Calculated properties

We ran GGA-PBEsol on NaReO₄ (space group I4₁/amd) (remark: doubtful) and found that its average nearest-neighbor distance is 1.841 Å.

When Mn₂ZnTe₃ (space group P3̄m1) (-1.5% [0001] uniaxial strain, lateral dimensions fixed) is calculated with GGA-PBEsol, the average nearest-neighbor distance is 2.770 Å, the shortest center-to-vertex distance in the Mn coordination polyhedron is 2.756 Å and the largest Mn–ligand distance in the first coordination shell is 2.757 Å.

We ran GGA-PBEsol on ZrMoSiGe (space group Pmm2) (on the lattice of ZrTiSiGe) and found that its average nearest-neighbor distance is 2.638 Å and its mean bond length between the Mo site and its 12 nearest neighbours is 2.830 Å.

We ran GGA-PBEsol on SnCO4 (space group Cc) (+2% biaxial strain in the (001) plane, other dimensions held) and found that its average nearest-neighbor distance is 1.488 Å, its shortest center-to-vertex distance in the C coordination polyhedron is 1.368 Å and its largest C–ligand distance in the first coordination shell is 1.441 Å.

When an atomically thin sheet of MgCl₂ is calculated with GGA-PBEsol, the average nearest-neighbor distance is 2.496 Å, the thickness between the outermost atoms is 2.745 Å, the cell length a is 3.610 Å and the mean bond length between the Mg site and its 6 nearest neighbours is 2.496 Å.

When a sheet of InTe is calculated with GGA-PBE, the average nearest-neighbor distance is 2.844 Å, the thickness between the outermost atoms is 5.586 Å, the cell length a is 4.362 Å and the mean bond length between the Te site and its 3 nearest neighbours is 2.875 Å.

We ran GGA-PBE on Ni₄In₇Sb (space group R3m) ((0001) biaxial strain, ε∥ = +2.4%, ε⊥ = 0) and found that its average nearest-neighbor distance is 2.703 Å, its shortest center-to-vertex distance in the Sb coordination polyhedron is 2.656 Å and its largest Sb–ligand distance in the first coordination shell is 2.733 Å.

When PbHg₃SeTe₃ (space group P4/mmm) (at the lattice parameters of CdHg₃SeTe₃) is calculated with GGA-PBEsol, the average nearest-neighbor distance is 2.959 Å and the mean bond length between the Pb site and its 6 nearest neighbours is 2.966 Å.

We ran GGA-PBE on BaSrTi₂O₆ (space group Cm) ([100]–[010] shear strain: +5.4%) and found that its average nearest-neighbor distance is 2.048 Å, its shortest center-to-vertex distance in the Sr coordination polyhedron is 2.645 Å and its largest Sr–ligand distance in the first coordination shell is 3.052 Å.

When HfTiV₂O₈ (space group Pm) ((001) biaxial strain, ε∥ = -3%, ε⊥ = 0) is calculated with GGA-PBEsol, the average nearest-neighbor distance is 1.819 Å, the shortest center-to-vertex distance in the Hf coordination polyhedron is 1.918 Å and the largest Hf–ligand distance in the first coordination shell is 2.094 Å.

When Sn2SSe (space group Pmm2) (+2% biaxial strain in the (001) plane, other dimensions held) is calculated with GGA-PBE, the average nearest-neighbor distance is 2.858 Å, the shortest center-to-vertex distance in the Sn coordination polyhedron is 2.778 Å and the largest Sn–ligand distance in the first coordination shell is 3.304 Å.

We ran GGA-PBEsol on ZnHgSTe (space group Pmm2) ([100]–[001] shear strain: +3%) and found that its average nearest-neighbor distance is 2.491 Å, its shortest center-to-vertex distance in the S coordination polyhedron is 2.390 Å and its largest S–ligand distance in the first coordination shell is 2.574 Å.

We ran r²SCAN on Na₂Hf₃Cl₈ (space group R3m) ((112̄0) biaxial strain, ε∥ = +4.5%, ε⊥ = 0) and found that its average nearest-neighbor distance is 2.636 Å, its shortest center-to-vertex distance in the Cl coordination polyhedron is 2.530 Å and its largest Cl–ligand distance in the first coordination shell is 2.989 Å.

We ran GGA-PBEsol on Si2GeSn (space group Cm) (+1.8% shear strain between [010] and [100]) and found that its average nearest-neighbor distance is 2.433 Å, its shortest center-to-vertex distance in the Ge coordination polyhedron is 2.393 Å and its largest Ge–ligand distance in the first coordination shell is 2.649 Å.

We ran rev-vdW-DF2 on MoTiSe₃Te (space group P2₁/m) (+1% [100] uniaxial strain, lateral dimensions fixed) and found that its average nearest-neighbor distance is 2.586 Å, its shortest center-to-vertex distance in the Se coordination polyhedron is 2.517 Å and its largest Se–ligand distance in the first coordination shell is 2.589 Å.

We ran GGA-PBE on ordered Ga₀.₅Al₀.₅N (space group R3m) ((0001) biaxial strain, ε∥ = +3%, ε⊥ = 0) and found that its average nearest-neighbor distance is 1.949 Å, its shortest center-to-vertex distance in the Ga coordination polyhedron is 1.998 Å and its largest Ga–ligand distance in the first coordination shell is 1.999 Å.

We ran rev-vdW-DF2 on BNbO₄ (space group Cmmm) (at the lattice parameters of BVO₄) and found that its average nearest-neighbor distance is 1.755 Å and its mean bond length between the Nb site and its 6 nearest neighbours is 1.943 Å.

We ran GGA-PBE on ordered Sn₀.₂Ge₀.₈ (space group R3m) ((010) biaxial strain, ε∥ = +2.4%, ε⊥ = 0) and found that its average nearest-neighbor distance is 2.573 Å, its shortest center-to-vertex distance in the Ge coordination polyhedron is 2.534 Å and its largest Ge–ligand distance in the first coordination shell is 2.743 Å.

We ran GGA-PBEsol on ordered GaP₀.₅As₀.₅ (space group R3m) (at the lattice parameters of In₂PAs) and found that its average nearest-neighbor distance is 2.562 Å and its mean bond length between the Ga site and its 4 nearest neighbours is 2.591 Å.

We ran GGA-PBEsol on Ir₄Ni₄Ge₃Si₅ (space group Pm) ([100]–[001] shear strain: +5.4%) and found that its average nearest-neighbor distance is 2.348 Å, its shortest center-to-vertex distance in the Ni coordination polyhedron is 2.263 Å and its largest Ni–ligand distance in the first coordination shell is 2.975 Å.

When Sn₂Mo₂S₇Se (space group P3m1) (+1.5% [112̄0] uniaxial strain, lateral dimensions fixed) is calculated with PBE+D3(BJ), the average nearest-neighbor distance is 2.513 Å, the shortest center-to-vertex distance in the Mo coordination polyhedron is 2.453 Å and the largest Mo–ligand distance in the first coordination shell is 2.468 Å.

We ran GGA-PBEsol on Hf₂Zr₄Ni₃Pt₃Ge₆ (space group P4̄m2) ([100]–[001] shear strain: +2.25%) and found that its average nearest-neighbor distance is 2.559 Å, its shortest center-to-vertex distance in the Pt coordination polyhedron is 2.594 Å and its largest Pt–ligand distance in the first coordination shell is 2.662 Å.

When Mn4InAlB4 (space group Cmmm) (+0.75% shear strain between [001] and [100]) is calculated with GGA-PBEsol, the average nearest-neighbor distance is 2.019 Å, the shortest center-to-vertex distance in the B coordination polyhedron is 1.715 Å and the largest B–ligand distance in the first coordination shell is 1.763 Å.

We ran GGA-PBEsol on Ba3SrNb2O9 (space group P-3m1) (on the lattice of Ba3SrRu2O9) and found that its average nearest-neighbor distance is 2.140 Å and its mean bond length between the Nb site and its 6 nearest neighbours is 1.968 Å.